{"compound": "PrMn₄Al₈", "space_group": "I4/mmm", "method": "r2SCAN", "remark": "With all its spins parallel, the crystal lies 4.7 meV per spin above this order in r2SCAN, which is far less than in the model. So its spins don't follow the model, and none of these values can be relied on", "antiferromagnetic ordering temperature in the absence of 4f moments [K]": 542, "molecular-field ordering temperature without the contribution of the 4f moments [K]": 805, "θCW without 4f moments [K]": -657, "energy span of the magnon dispersion [meV]": 253, "maximum magnon propagation speed [km/s]": 82}